{"formula": "reaction CH3C(C)C(CH)CH3* + O* → CH3C(C)C(C)CH3* + OH* on the Ru(0001) surface", "xc": "harmonic transition-state theory on r2SCAN+rVV10//rev-vdW-DF2", "remark": "the same calculation in rev-vdW-DF2 missed its lab check on barriers", "log10 of the forward rate coefficient in s⁻¹ per surface site at 200 °C, for unit coverages of the reactants": -3.0, "log10 of the forward rate coefficient in s⁻¹ per surface site at 300 °C, for unit coverages of the reactants": -0.1, "log10 of the forward rate coefficient in s⁻¹ per surface site at 400 °C, for unit coverages of the reactants": 1.9, "log10 kb (s⁻¹ per site, unit coverages) at 300 °C": 4.0}
{"formula": "surface reaction AlF2_ads → AlF_ads + F_ads on single-crystal Mo(111)", "xc": "harmonic transition-state theory on rev-vdW-DF2", "remark": "this method missed its lab check on barriers", "log10 of the rate constant of the forward reaction in s⁻¹ at 200 °C": 6.3, "log10 of the rate constant of the forward reaction in s⁻¹ at 300 °C": 7.6, "log10 of the rate constant of the forward reaction in s⁻¹ at 400 °C": 8.5, "log10 kb (s⁻¹ per site, unit coverages) at 300 °C": 10.4}
{"formula": "reaction Ti(N(CH3)2)Cl2* → TiCl2* + N(CH3)2* on Si-terminated C54-TiSi2(111)", "xc": "harmonic transition-state theory on rev-vdW-DF2", "remark": "this method missed its lab check on barriers", "log10 of the rate constant of the forward reaction in s⁻¹ at 200 °C": 8.7, "log10 of the rate constant of the forward reaction in s⁻¹ at 300 °C": 9.3, "log10 of the rate constant of the forward reaction in s⁻¹ at 400 °C": 9.8, "log10 kb (s⁻¹ per site, unit coverages) at 300 °C": 10.1}
{"formula": "the reaction CHCHO* → HCO* + CH* on Ir(211)", "xc": "harmonic transition-state theory on rev-vdW-DF2", "remark": "this method missed its lab check on barriers", "log10 of the rate constant of the forward reaction in s⁻¹ at 200 °C": 3.1, "log10 of the rate constant of the forward reaction in s⁻¹ at 300 °C": 4.8, "log10 of the rate constant of the forward reaction in s⁻¹ at 400 °C": 6.0, "log10 kb (s⁻¹ per site, unit coverages) at 300 °C": 0.0}
{"formula": "Al–Cl bond cleavage in adsorbed AlCl on Rh(211), leaving Al* and Cl*", "xc": "harmonic transition-state theory on rev-vdW-DF2", "remark": "this method missed its lab check on barriers", "log10 of the rate constant of the forward reaction in s⁻¹ at 200 °C": 7.9, "log10 of the rate constant of the forward reaction in s⁻¹ at 300 °C": 8.6, "log10 of the rate constant of the forward reaction in s⁻¹ at 400 °C": 9.2, "log10 kb (s⁻¹ per site, unit coverages) at 300 °C": 8.5, "log10 of the reactive sticking probability at 300 °C": 0.0}
{"formula": "reaction Cu(dmap)2* → Cu(CH3N(CH3)CH2CH(CH2)O)(dmap)* + H* on Al-terminated θ-CuAl2(001) precovered with 1.6 dmap per nm²", "case": "1.83 nm² cell, dmap: 1-dimethylamino-2-propoxide", "xc": "harmonic transition-state theory on r2SCAN+rVV10//rev-vdW-DF2", "remark": "the same calculation in rev-vdW-DF2 missed its lab check on clean surfaces' barriers; the layer rearranges into a higher form than its reference, and a lower one may exist; the surface itself rearranges; a lower path, on which other bonds change too, may exist; may be too fast, as any rise to the separated fragments isn't counted", "log10 of the rate constant of the forward reaction in s⁻¹ at 200 °C": -8.4, "log10 of the rate constant of the forward reaction in s⁻¹ at 300 °C": -4.7, "log10 of the rate constant of the forward reaction in s⁻¹ at 400 °C": -2.1}
{"formula": "the reaction cyclo[C(CH2CH3)(SiH2)CHCHCHCH]* → cyclo[C(CH2CH3)(SiH)CHCHCHCH]* + H* on Si-terminated CoSi2(111)", "xc": "harmonic transition-state theory on rev-vdW-DF2", "remark": "this method missed its lab check on barriers", "log10 of the rate constant of the forward reaction in s⁻¹ at 200 °C": 12.6, "log10 of the rate constant of the forward reaction in s⁻¹ at 300 °C": 13.0, "log10 of the rate constant of the forward reaction in s⁻¹ at 400 °C": 13.1, "log10 kb (s⁻¹ per site, unit coverages) at 300 °C": 8.1}